Simulation summary

1. CsScSn2F8 (P-1): r2SCAN shifted to the HSE06 gap refractive index at 589 nm (at 41° from b) 1.60, refractive index at 589 nm (at 46° from a) 1.66, refractive index at 589 nm (nearly perpendicular to the ab plane) 1.83
2. Ta3ScPb4O13 (R3m): r2SCAN shifted to the HSE06 gap refractive index at 589 nm (across c) 2.39, refractive index at 589 nm (along c) 2.45
3. CrMgN2 (P6_3/mmc): r2SCAN shifted to the HSE06 gap refractive index at 589 nm (across c) 5.01, refractive index at 589 nm (along c) 3.10
4. Al2BaGe2O8 (C2/c): r2SCAN shifted to the HSE06 gap refractive index at 589 nm (at 37° from a) 1.62, refractive index at 589 nm (along b) 1.63, refractive index at 589 nm (at 26° from c) 1.64